Mn2FeAl (Imm2), (001) slab, sites: 1
functional: RPA, on RPBE's structures
H adsorption energy (RPA): -0.38 eV
N adsorption energy (RPA): -1.18 eV
adsorption energy difference (H minus N) in the random phase approximation: 0.79 eV

KGeP (R3m), (11-20) slab, sites: 1
functional: RPA, on RPBE's structures
remark: relaxed again to a volume 14% larger than its try's
H adsorption energy (RPA): -0.26 eV

CsCl-type lithium auride (Pm-3m), (110) slab, sites: 1
functional: RPA, on RPBE's structures
remark: relaxed again to a volume 8% larger than its try's
H adsorption energy (RPA): -0.03 eV
S adsorption energy (RPA): -1.18 eV
adsorption energy difference (H minus S) in the random phase approximation: 1.15 eV

NiB (Cmcm), (010) surface, sites: 2
functional: RPA, on RPBE's structures
H adsorption energy (RPA): 0.03 eV
ΔE_ads of CO at the RPA level: -0.70 eV
atomic hydrogen adsorption energy minus CO adsorption energy within the random-phase approximation (RPA): 0.73 eV

ZrSiSb (P4/nmm), (001) surface, sites: 1
functional: RPA, on RPBE's structures
H adsorption energy (RPA): -0.07 eV

RhZnSb (F-43m), (111) slab, sites: 1
functional: RPA, on RPBE's structures
H adsorption energy (RPA): -0.07 eV

Ta3Ir4Ga (C2/m), (001) slab, sites: 1
functional: RPA, on RPBE's structures
H adsorption energy (RPA): -0.48 eV

Rh2GaAl (Fm-3m), (110) slab, sites: 1
functional: RPA, on RPBE's structures
H adsorption energy (RPA): -0.36 eV